Al2CuTa3 in #6
functional: HSE06
remark: doubtful: it includes the strain energy of another functional's geometry
formation energy: -0.06 eV per atom

TiCs2Se3 in #63, biaxially strained by -1% in the (010) plane
functional: RS-DDH
computed smallest direct gap: 2.170 eV

Nb2AgLiO6 in #146
functional: MACE-MPA-0+D3(BJ) (machine-learned potential)
formation energy: -2.29 eV per atom

ZnAg2SiSe3S in #1
functional: r2SCAN
volume: 23.1 Å³ per atom

Ag2LaMg in #166
functional: MACE-MPA-0 (machine-learned potential)
shear modulus (Hill average): 20.30 GPa
Young's modulus (Hill average): 53.95 GPa
elastic constant C11: 79.76 GPa
elastic constant C12: 35.83 GPa
elastic constant C13: 44.26 GPa
elastic constant C33: 65.73 GPa

HfTiRuPtSb2 in Cc
functional: PBEsol
remark: doubtful
static dielectric constant: 26.5

Al4AsS3 in #139
functional: HSEsol
remark: without LO-TO splitting
highest zone-center phonon frequency: 295 cm⁻¹

Ni2TaMg in #225
functional: BEEF-vdW
computed band gap: 0.00 eV